r²SCAN predicts that Cu2IrN6Re [No. 148] (at p = 16 GPa) has a density of states within about 0.2 eV of the Fermi energy of 0.530 states/eV per atom.